- modified pyrochlore CrNiRbF$_{6}$ in #74: GGA-PBE crystallographic density D$_{x}$ 3.75 g/cm3, energy above the lowest-energy combination of other phases -19 meV atom⁻¹, atomization energy per atom 4.27 eV per atom
- lanthanum titanium tantalum oxide (LaTiTaO$_{6}$) in #15: GGA-PBE crystallographic density D$_{x}$ 6.18 g/cm3, atomization energy per atom 7.22 eV per atom
- potassium uranium nitride (KUN$_{2}$) in #166: r²SCAN crystallographic density D$_{x}$ 7.30 g/cm3, energy above the lowest-energy combination of other phases -75 meV atom⁻¹, atomization energy per atom 5.22 eV per atom
- PrPd3Te4 in Pm-3n: r²SCAN crystallographic density D$_{x}$ 7.49 g/cm3, energy above the lowest-energy combination of other phases 108 meV atom⁻¹, density of states at the Fermi level 0.34 per eV per atom
- SiCO$_{4}$ in #82: r²SCAN crystallographic density D$_{x}$ 2.78 g/cm3, energy above the lowest-energy combination of other phases 240 meV atom⁻¹, atomization energy per atom 5.89 eV per atom
- manganese ruthenium arsenide (MnRuAs) in #189: GGA-PBE crystallographic density D$_{x}$ 8.64 g/cm3, energy above the lowest-energy combination of other phases 23 meV atom⁻¹, atomization energy per atom 4.72 eV per atom, density of states at the Fermi level 0.43 per eV per atom
- manganese palladium germanide (Mn$_{2}$Pd$_{5}$Ge) in #123: GGA-PBE crystallographic density D$_{x}$ 9.87 g/cm3, atomization energy per atom 4.07 eV per atom
- cubic lanthanum oxyfluoride in #216: r²SCAN crystallographic density D$_{x}$ 6.53 g/cm3, energy above the lowest-energy combination of other phases 586 meV atom⁻¹, atomization energy per atom 6.12 eV per atom [measured: LaOF (CaF2 type, Fm-3m): density 6 g/cm³ (X-ray density from lattice constants, X-ray diffraction)]
- vanadium(III) bromide (VBr$_{3}$) in #148: r²SCAN+rVV10 crystallographic density D$_{x}$ 4.42 g/cm3, energy above the lowest-energy combination of other phases -49 meV atom⁻¹, atomization energy per atom 3.51 eV per atom [measured: density 4.41 g/cm³ (X-ray density), cohesive energy 3.36 eV per atom (heats of formation)]
- vanadium rhenium boride (V$_{5}$Re$_{2}$B$_{8}$) in #71: GGA-PBE crystallographic density D$_{x}$ 8.71 g/cm3, energy above the lowest-energy combination of other phases 13 meV atom⁻¹, atomization energy per atom 6.87 eV per atom, density of states at the Fermi level 0.42 per eV per atom
- Sc4Pt6Ga7 in Im-3m: r²SCAN crystallographic density D$_{x}$ 10.71 g/cm3, atomization energy per atom 4.94 eV per atom, density of states at the Fermi level 0.718 per eV per atom
- YNi3Zn2 in P6/mmm, no spin: r²SCAN crystallographic density D$_{x}$ 7.62 g/cm3, atomization energy per atom 3.87 eV per atom, density of states at the Fermi level 0.511 per eV per atom
- gallium hafnium oxide (Ga$_{2}$HfO$_{4}$) in #10: r²SCAN crystallographic density D$_{x}$ 6.35 g/cm3, atomization energy per atom 5.93 eV per atom
- Zr$_{3}$Rh$_{5}$ intermetallic in #63: r²SCAN crystallographic density D$_{x}$ 9.95 g/cm3, energy above the lowest-energy combination of other phases -31 meV atom⁻¹, atomization energy per atom 6.40 eV per atom, density of states at the Fermi level 0.36 per eV per atom
- DyPdPtIn in P4/nmm: GGA-PBE crystallographic density D$_{x}$ 12.20 g/cm3, energy above the lowest-energy combination of other phases 28 meV atom⁻¹, density of states at the Fermi level 0.47 per eV per atom
- Pd$_{2}$Ga intermetallic in #191: r²SCAN crystallographic density D$_{x}$ 10.21 g/cm3, energy above the lowest-energy combination of other phases 443 meV atom⁻¹, atomization energy per atom 3.88 eV per atom, density of states at the Fermi level 0.55 per eV per atom